Crystal; Functional; Result
film of TaN(101̄0) [P6̄2m] on tetragonal Cu₂CdGeSe₄(103); r2SCAN+rVV10; "minimum interfacial distance 1.89 angstrom; interfacial dipole -0.15 eV"
film of orthorhombic BaAu₂P₄(001) on cubic LaAlO₃(110); r2SCAN+rVV10; minimum interfacial distance 2.57 angstrom
film of hexagonal Co(0001) on cubic BP(111)B; r2SCAN+rVV10; "minimum interfacial distance 1.96 angstrom; interfacial dipole 0.59 eV"
film of tetragonal InGaP₂(001) [zincblende (100)] on chalcopyrite CaGeN₂(001); r2SCAN+rVV10; minimum interfacial distance 1.99 angstrom
film of cubic Fe(100) on cubic BP(100); r2SCAN+rVV10; minimum interfacial distance 2.05 angstrom
film of tetragonal NbAs(001) on PbFCl-type BaHCl(001); r2SCAN+rVV10; "minimum interfacial distance 3.29 angstrom; interfacial dipole -0.04 eV"
film of tetragonal Cu₂ZnSnSe₄(100) on tetragonal InGaAs₂(001) [zincblende (100)]; r2SCAN+rVV10; minimum interfacial distance 2.35 angstrom